Calculated properties

Compound; Space group; Method; Remark; Formation energy [eV per atom]; experiment
GeZnO2; P-4m2; DFT-LDA; doubtful: it includes the strain energy of another functional's geometry; -1.17; -
Ga7N3As3Sb; R3m; DFT (PBE); -; 0.01; -
monoclinic HfPtPd₂Ge₂; P2/m; AM05; doubtful: it includes the strain energy of another functional's geometry; -0.52; -
orthorhombic Al₄PSb₃; Cmmm; rSCAN; doubtful: it includes the strain energy of another functional's geometry; 0.23; -
orthorhombic NdV₃P₃; Pmc2₁; DFT (PBE); -; -0.57; -
tetragonal Sc₂O₂Te; I4/mmm; DFT (PBEsol); doubtful: it includes the strain energy of another functional's geometry; -2.82; -
trigonal In₃PAsSb; P3m1; PET-OMAD-S (machine-learned potential); -; -0.12; -
orthorhombic SnCaHf₂O₆; Amm2; DFT (PBE); -; -2.84; -
Rh3Cu3Al2; R-3m; MACE-MPA-0 (machine-learned potential); -; -0.30; -
L10 MnAl; -; DFT (r2SCAN); doubtful: it includes the strain energy of another functional's geometry; -0.31; MnAl (phase not stated): formation enthalpy -43.4 kJ/mol
monoclinic Y₂Sc₃N₅; C2/m; PET-OMAD-S (machine-learned potential); -; -1.96; -
orthorhombic Au₅CuSn₂; Pmm2; DFT (PBEsol); -; -0.06; -